{"compound": "monoclinic SnSi3S8", "space_group": "C2", "method": "r2SCAN meta-GGA", "remark": "doubtful: it includes the strain energy of another functional's geometry", "alloy formation enthalpy from the I-42d parent compounds SnS2 and SiS2 [meV/atom]": -4.531}